r2SCAN + SOC predicts that rhombohedral BaZn3(CO3)4 (R32) has a magnitude of the valence-band spin splitting of 0.00 meV and a conduction-band spin splitting Δ_c of 1 meV.
r2SCAN + SOC gives triclinic Mg2Zr5O12 (P-1) a magnitude of the valence-band spin splitting of 0.00 meV, a k-linear spin-splitting coefficient of the valence band of 0.00 eV Å, a conduction-band spin splitting Δ_c of 0.00 meV and a SOC-induced spin-splitting parameter α (conduction band) of 0.00 eV Å.
r2SCAN + SOC gives Cs2RbPb2Cl7 (I4/mmm) a magnitude of the valence-band spin splitting of 0.00 meV, a k-linear spin-splitting coefficient of the valence band of 0.00 eV Å, a conduction-band spin splitting Δ_c of 0.00 meV and a SOC-induced spin-splitting parameter α (conduction band) of 0.00 eV Å.
r2SCAN + SOC gives AgBiO2 (C2/m) a magnitude of the valence-band spin splitting of 0.00 meV, a k-linear spin-splitting coefficient of the valence band of 0.00 eV Å, a conduction-band spin splitting Δ_c of 0.00 meV and a SOC-induced spin-splitting parameter α (conduction band) of 0.00 eV Å.
r2SCAN + SOC gives WO3 (Cmcm) a magnitude of the valence-band spin splitting of 0.00 meV, a k-linear spin-splitting coefficient of the valence band of 0.00 eV Å, a conduction-band spin splitting Δ_c of 0.00 meV and a SOC-induced spin-splitting parameter α (conduction band) of 0.00 eV Å.
r2SCAN + SOC predicts that monoclinic CsAg3S2 (C2/m) has a magnitude of the valence-band spin splitting of 0.00 meV, a k-linear spin-splitting coefficient of the valence band of 0.00 eV Å, a conduction-band spin splitting Δ_c of 0.00 meV and a SOC-induced spin-splitting parameter α (conduction band) of 0.00 eV Å.
r2SCAN + SOC predicts that trigonal NaSrScCl6 (P-31c) has a magnitude of the valence-band spin splitting of 0.00 meV, a k-linear spin-splitting coefficient of the valence band of 0.00 eV Å, a conduction-band spin splitting Δ_c of 0.00 meV and a SOC-induced spin-splitting parameter α (conduction band) of 0.00 eV Å.
r2SCAN + SOC gives monoclinic Ba2(CN2)ICl (Cm) a magnitude of the valence-band spin splitting of 7 meV, a k-linear spin-splitting coefficient of the valence band of 0.09 eV Å and a conduction-band spin splitting Δ_c of 0.00 meV.